Computed values

| Formula | Symmetry | Case | Theory | Result |
|---|---|---|---|---|
| In2Al4As4BiP | P3m1, trigonal | at 1.5 GPa | DFT-PBEsol | atomic volume 25 A^3/atom |
| RbBaInP2 | P-4m2 | - | DFT-PBEsol | unit-cell edge length a 5.024 Å; length of lattice vector c 7.731 Å; crystal density 3.400 g/cm3; ⟨dNN⟩ 3.042 Å |